Computed values

Formula & Symmetry & Case & Theory & Remark & On-site force constant of Fe (softest direction) [eV/Å²] & On-site force constant of Fe (intermediate direction) [eV/Å²] & On-site force constant of Fe (stiffest direction) [eV/Å²] \\
\hline
3C-SiC & F-43m, No. 216 & Fe replacing C, spin-1/2 defect with net charge +1, off-site Fe in a vacancy-interstitial-type geometry & DFT (PBEsol) & from a small supercell, whose images affect the defect strongly; rough, as it relaxed to another structure than r2SCAN's; that move may be an artifact of one k-point; sensitive to a small gap between the defect's levels & 12.3 & 24.4 & 26.2 \\